First-principles data

Calculations on B1-phase ZnO with Ga occupying 12.5% of the cation sites and 6.25% of the cation sites vacant for charge compensation (zero external stress, random alloy modelled by one Zn39Ga6O48 SQS) with r2SCAN+rVV10 (remark: the same calculation in HSE06 missed its lab check) yield a calculated bandgap energy (counting any defect levels) of 1.64 eV.